{"formula": "Sc3IrO6", "sg": "R-3", "xc": "r2SCAN meta-GGA", "formation energy [eV/atom]": -3.04}